First-principles data

## GaSe2 (gallium selenide) [Pnnm], (101) slab
r²SCAN+rVV10 results
surface energy γ: 0.2 J/m^2

## Mn6AlSi (manganese aluminum silicide) [P4/mmm], (110) slab
DFT (r2SCAN) results
surface energy γ: 2.1 J/m^2

## BaZnI4 [P21/c], (100) surface
DFT (r2SCAN) results
surface energy γ: 0.1 J/m^2

## NiAs-type BaO(20-23) surface
DFT (r2SCAN) results
surface energy γ: 0.7 J/m^2

## Na2BeF4 [Ama2], (011) surface
DFT (r2SCAN) results
surface energy γ: 0.5 J/m^2

## Ag3Au5S4 [R-3m], (11-20) surface
DFT (r2SCAN) results
surface energy γ: 0.5 J/m^2

## Cu4Si (copper silicide) [P2_13], (110) slab
DFT (r2SCAN) results
surface energy γ: 1.4 J/m^2

## BaGa2SnO6 (barium gallium tin oxide) [C2/m], (131) slab
DFT (r2SCAN) results
surface energy γ: 0.8 J/m^2